When Si(OEt)4 adsorbed on α-quartz SiO2(0001) with 9.7 geminal silanols per nm² (coverage 0.70 per nm², intact) is calculated with r²SCAN+rVV10, the min. d(H···O), H-bond with surface O-H as the donor is 1.71 Å, the largest C-O bond length change, adsorbed minus free molecule is 0.024 Å and the largest Si-O bond length change, adsorbed minus free molecule is -0.016 Å.
We ran r²SCAN+rVV10 on HCl adsorbed on β-Si3N4(0001) bearing 6.0 Si–H bonds and 6.0 NH groups per nm² (non-dissociative adsorption, θ = 0.67 nm⁻²) and found that its d_min(H···N) for Cl-H···N hydrogen bonds donated by the adsorbate is 1.84 Å and its largest Cl-H bond length change, adsorbed minus free molecule is 0.050 Å.
When SeEt2 adsorbed on hydroxylated α-Al2O3(0001), with 15.3 bridging OH per nm² (coverage 0.73 per nm², intact) is calculated with r²SCAN+rVV10, the shortest O-H···Se hydrogen bond length, from surface H to acceptor Se is 2.54 Å.
We ran r²SCAN+rVV10 on W(CO)6 adsorbed on TiN(111), with a full layer of O in the places of the next N, and H on one O in three (coverage 1.08 per nm², intact) (remark: an idealized termination) and found that its min. d(H···O), H-bond with surface O-H as the donor is 1.95 Å.